Within PBE0-D3(BJ), the gas-phase reaction SnH3(OEt) → SnH2 + EtOH is found to have an absolute wavenumber of the transition state's imaginary normal mode of 1372 cm⁻¹, a R_TS(Sn-H) for bond breaking of 1.764 Å, a R_TS(Sn-O) for bond breaking of 2.156 Å and a length of the incipient O-H bond at the first-order saddle point of 1.486 Å.

Within RPBE-D3//r²SCAN+rVV10, SF6 adsorbed on bare β-Ga2O3(010) (coverage 0.73 per nm², intact) (remark: not checked against measurements; the surface is metastable, as it has a lower form) is found to have an electronic adsorption energy ΔE_ads, exothermic negative of -0.17 eV.